Within r²SCAN, NaAlF4 (space group Cmcm) (remark: has imaginary modes; without LO-TO splitting) is found to have a highest phonon wavenumber at q = 0 (without LO–TO splitting) of 689 cm^-1.
Bi2 Ca4 O9 (space group P-3c1) was studied in r²SCAN, where its linear thermal expansion coefficient αa at 300 K equals 7.3 ppm/K, its linear thermal expansion coefficient αb at 300 K equals 7.3 ppm/K and its axial thermal expansivity αc at 300 K equals 10.6 ppm/K.
Hole transport in Ag1 Cu1 O4 Sr2 (space group P4/mmm) was studied in HSE06 + SOC, where its Seebeck coefficient at 600 K and a carrier concentration of 1e+18 cm⁻³ equals 29 uV/K, its Seebeck coefficient at 600 K and a carrier concentration of 1e+19 cm⁻³ equals 29 uV/K, its Seebeck coefficient at 600 K and a carrier concentration of 1e+20 cm⁻³ equals 29 uV/K and its Seebeck coefficient at 600 K and a carrier concentration of 1e+21 cm⁻³ equals 28 uV/K.
Ag3PdF7 (space group Cm) was studied in r²SCAN, where its single-crystal elastic constant C44 equals 12.8 GPa, its single-crystal elastic constant C55 equals 19.3 GPa, its single-crystal elastic constant C66 equals 16.1 GPa, its single-crystal elastic constant C15 equals 15.4 GPa, its single-crystal elastic constant C25 equals -4.8 GPa and its single-crystal elastic constant C35 equals 4.1 GPa.
RuPSe (space group P21/c) (at 600 K) was studied in r²SCAN, where its lattice component of thermal conductivity (κl) equals 13 W/mK, its lattice thermal conductivity κl in the absence of isotopic disorder equals 14 W/mK, its lattice thermal conductivity at a crystallite size of 100 nm equals 8.5 W/mK, its phonon thermal diffusivity Dph equals 5.5 mm²/s, its CV/V equals 2.44 MJ/(m³ K) and its heat-capacity-weighted phonon–phonon linewidth in per cent of frequency equals 0.54.
inverse spinel copper cobaltite (space group Imma) (calculated at 300 K) was studied in r²SCAN+U, where its median phonon MFP for thermal transport equals 170 nm, its median vg (heat carriers) equals 3.8 km s⁻¹ and its thermal-conductivity-weighted median phonon lifetime equals 42 ps.
Within r²SCAN + SOC, hole transport in N4 Sr3 W1 (space group Pmn21) is found to have a Seebeck coefficient at 300 K and a carrier concentration of 1e+18 cm⁻³ of 613 uV/K, a Seebeck coefficient at 300 K and a carrier concentration of 1e+19 cm⁻³ of 415 uV/K, a Seebeck coefficient at 300 K and a carrier concentration of 1e+20 cm⁻³ of 226 uV/K and a Seebeck coefficient at 300 K and a carrier concentration of 1e+21 cm⁻³ of 95 uV/K.
Al9 Ga3 O19 Sr1 (space group P63/mmc) was studied in r²SCAN, where its frequency of the strongest IR mode equals 594 cm^-1, its IR intensity of the most intense mode equals 3934 km/mol, its sum of IR intensities equals 24301 km/mol and its frequency of the highest polar LO mode equals 867 cm^-1.
Ca1 Co1 Mg14 O16 (space group P4/mmm) (calculated at 300 K) was studied in r²SCAN+U, where its lattice component of thermal conductivity (κl) equals 21 W/mK, its lattice thermal conductivity κl in the absence of isotopic disorder equals 21 W/mK, its lattice thermal conductivity at a crystallite size of 100 nm equals 9.8 W/mK, its phonon thermal diffusivity Dph equals 6.4 mm²/s, its CV/V equals 3.25 MJ/(m³ K) and its heat-capacity-weighted phonon–phonon linewidth in per cent of frequency equals 1.0.
Within r²SCAN+rVV10, BiAuO3 (space group Pnma) (at 300 K) is found to have a phonon frequency below which 50% of the heat is carried for a grain size of 100 nm of 52 cm^-1 and a phonon frequency below which 90% of the heat is carried for a grain size of 100 nm of 166 cm^-1.
Within r²SCAN and r²SCAN+rVV10, As1 Ba1 (space group P-62m) is found to have a static relative permittivity of 12.9.
Within r²SCAN, B2 Co3 Dy1 (space group P6/mmm) is found to have a √⟨u²⟩ per Cartesian component for Dy at 298 K of 0.065 angstrom, a √⟨u²⟩ per Cartesian component for Co at 298 K of 0.058 angstrom and a √⟨u²⟩ per Cartesian component for B at 298 K of 0.070 angstrom.